First-principles data

1. single S dopant replacing a host atom 4.6 Å under the Nb(110) surface: BEEF-vdW on rescaled rev-vdW-DF2 geometries (remark: the same calculation in rev-vdW-DF2 missed its lab check on pure metals) substitution energy (S taken from gaseous H2S minus H2, Nb returned to solid Nb) -0.26 eV